DFT-PBE run on BaSn in Cmcm, (1 0 0)-oriented surface, 8.1 Å slab finished: average nearest-neighbor distance = 3.290 angstrom, slab thickness between the outermost nuclei = 5.213 angstrom, minimum interatomic distance = 2.934 angstrom